Calculated properties

Calculations on MnP-type platinum silicide with r2SCAN yield a bulk modulus of 189 GPa.
Calculations on the Mn-Fe-Pt-Pd compound MnFePtPd$_5$ [Pmmm] with MACE-MPA-0 (machine-learned potential) yield a bulk modulus of 169 GPa.
With MACE-MPA-0 (machine-learned potential), we obtain for Fe [Im-3m] (started as Fmmm) a bulk modulus of 204 GPa. In the lab, it shows a bulk modulus of 169.8 GPa (293 K, soft iron).
With rigid-ion Morse (force field), we obtain for the barium strontium titanium oxide Ba$_2$SrTi$_3$O$_9$ [P$\bar{3}$m1] a bulk modulus of 164 GPa.
Calculations on Al$_3$PAs$_2$ [I$\bar{4}$m2] with PET-OMat-S (machine-learned potential) yield a bulk modulus of 72 GPa.
Calculations on Hf3VN4 [Imm2] with PET-OMat-S (machine-learned potential) yield a bulk modulus of 262 GPa.
Calculations on AlB2-type yttrium diboride with PBE yield a bulk modulus of 165 GPa.
With PET-OMAD-S (machine-learned potential), we obtain for the hafnium niobium nitride HfNb$_7$N$_8$ [Pmmm] a bulk modulus of 311 GPa.